| Formula | System | Theory | Result |
|---|---|---|---|
| gaseous TaCl2Br3⁻ | doublet, anion of: tribromodichlorotantalum | ωB97X-D3(BJ) | Hirshfeld charge on the Ta atom 0.36 e; least positive Hirshfeld charge on one Cl atom -0.33 e; most positive Hirshfeld charge on one Cl atom -0.20 e; least positive Hirshfeld charge on one Br atom -0.34 e; most positive Hirshfeld charge on one Br atom -0.24 e; Hirshfeld spin population on the Ta atom 0.78 |
| gaseous Ta(SiH3)F4⁻ | doublet, anion of: tetrafluoro(silyl)tantalum | ωB97X-D3(BJ) | Hirshfeld charge on the Ta atom 0.52 e; Hirshfeld charge on the silyl ligand -0.27 e; least positive Hirshfeld charge on one F atom -0.35 e; most positive Hirshfeld charge on one F atom -0.27 e; Hirshfeld spin population on the Ta atom 0.76; Hirshfeld spin population on the silyl ligand 0.10 |
| gaseous TaOCl2 | name: dichlorooxotantalum | ωB97X-D3(BJ) | Hirshfeld charge on the Ta atom 0.68 e; Hirshfeld charge on the O atom -0.37 e; Hirshfeld charge on each Cl atom -0.15 e; Hirshfeld spin population on the Ta atom 0.98; Hirshfeld spin population on the O atom -0.01; Hirshfeld spin population on each Cl atom 0.01 |
| gaseous TaH2Cl2⁺ | singlet, cation of: dichlorodihydridotantalum | ωB97X-D3(BJ) | Hirshfeld charge on the Ta atom 0.91 e; Hirshfeld charge on each H atom -0.05 e; Hirshfeld charge on each Cl atom 0.09 e |